Crystal; System; Method; Remark; ¹¹⁵In nuclear quadrupole coupling constant (C_Q) [MHz]; Asymmetry parameter η of the electric field gradient tensor
a-InGaZnO4 (low density, 5.53 g/cc); "In atom (bonded to 4 O; to 5 O without the defect; 2.54 Å from the defect) at interstitial H (charge -1; as a hydroxyl; nearest metals Zn at 2.4 Å, Ga at 2.5 Å, In at 2.5 Å, In at 2.8 Å and Ga at 3.2 Å)"; r²SCAN; "such values missed their lab check, which had only other elements; a learned potential made the glass; metals trap two of the electrons, and in HSE06 such forms are almost never as stable as charge +1; includes a lasting rearrangement of the glass; the sign means little, as η is near 1"; 254; 0.94